compound  space group  theory  result
CrLi3O4Cl  P4/nmm, no. 129  DFT-r2SCAN  magnitude of C_Q(Cl) 2.73 MHz; position of the highest-frequency peak in the chlorine NQR spectrum 1.37 MHz; O-site V_zz 3.83 ×10²¹ V/m²; asymmetry parameter η of the O EFG tensor 0.37; magnitude of C_Q(O) 2.37 MHz; position of the highest-frequency peak in the oxygen NQR spectrum 0.693 MHz
CaBaAsF  P4/nmm, no. 129  r2SCAN+rVV10  energy above the hull (EAH) 70 meV/atom; energy of cohesion 4.50 eV atom⁻¹; ρ 4.29 g/cc